Calculated properties

| Crystal | System | Method | Remark | Result |
|---|---|---|---|---|
| SiH3Br on the Si-terminated (10-12) surface of TaSi2 | - | RPBE//rev-vdW-DF2 | the same calculation in rev-vdW-DF2 missed its lab check | adsorption energy (negative if bound) 0.15 eV; formation energy (against SiH4(g), HBr(g) and H2(g)) -0.53 eV |
| 6-cation-layer unsupported (001) slab of anatase TiO2 (space group I41/amd) | 2×2 cell, with 1 × (O replaced by 2 Cl) on each face per 57 Å² cell | r2SCAN+rVV10 | not checked against measurements | mean cation Bader charge in cation layer 1 (counted from the surface, mean of both faces) 2.27 e; mean cation Bader charge in cation layer 2 (counted from the surface, mean of both faces) 2.36 e; mean cation Bader charge in cation layer 3 (counted from the surface, mean of both faces) 2.36 e |
| aluminium nitride (AlN) | H_{i}–Zn_{Al} center, most stable configuration of each charge state | r2SCAN meta-GGA | the pair may not be bound; not checked against measurements | transition level above valence band (0/-2) 3.47 eV; pressure coefficient of the transition level's height above the valence band (0/-2) 0 meV/GPa; pressure coefficient of the transition level's depth below the conduction band (0/-2) 42 meV/GPa |
| Ag on Pd's site beside a vacancy of Se in free-standing monolayer PdSe2 (pentagonal) | - | dielectric-dependent range-separated hybrid r2SCAN | - | most stable charge with Fermi level in mid gap 0.00 e; highest stable charge 1 e; lowest stable charge -1 e |
| gas-phase dissociation CoCl2(NHMe2)⁻ (in loosely held pieces) → CoCl2⁻ + HNMe2 | - | ωB97M-V//ωB97X-D3(BJ) | not checked against measurements | dissociation energy at 0 K 0.30 eV |
| tetragonal P42/nmc HfO2 with Al substituting 6.25% of the cation sites and charge-compensating vacancies on 1.56% of the O sites | film constrained in plane to the (001) net of the polar phase, biaxially strained by -3%, own lowest-energy orientation, alloy modeled by one Hf30Al2O63 SQS | HSE06 on r2SCAN+rVV10 geometries | not checked against measurements; the tetragonal cell is distorted, and is tetragonal only on average | highest filled level relative to the polar Pca21 film's (aligned at the anions) -0.18 eV; lowest empty level relative to the polar Pca21 film's (aligned at the anions) 0.11 eV |
| polar orthorhombic HfO2 (space group 29) with cation-site Be at 3.12% and compensating O vacancies on 1.56% of the O sublattice | single-domain (001) epitaxial film at +2% in-plane biaxial strain, single Hf31BeO63 SQS, 1 ∥ long axis, 3 ∥ polarization defined relative to the fluorite phase | DFT-LDA | not checked against measurements | elastic constant C11 307 GPa; elastic constant C22 364 GPa; elastic constant C33 332 GPa; elastic constant C23 108 GPa; elastic constant C13 94 GPa; elastic constant C12 105 GPa |
| inward diffusion of B at the stepped Mo(321) surface | 1.8 B atoms/nm², from its most stable site on the surface to that up to 2.15 Å deep | BEEF-vdW on rescaled rev-vdW-DF2 geometries | not checked against measurements | overall barrier (without zero-point energy) 2.03 eV |